DFT results

Compound; System; Theory; Remark; d_min(Si–Si) [Å]; Largest bonded Si–Si distance [Å]; Surface–adsorbate Si–Si bond distance [Å]
2×1-reconstructed Si(100) slab with both atoms of every dimer singly H-terminated; "surface Si atom (bonded to 3 Si, and to Si of the adsorbate; level with the adsorbate-free surface's top heavy atom) beside the adsorbed product of the step Si-H* + SiH3(NiPr2) → Si-SiH3* + HNiPr2, coverage 0.85 × 10¹⁴ cm⁻²"; r²SCAN+rVV10; the product may have lower forms; 2.36; 2.41; 2.34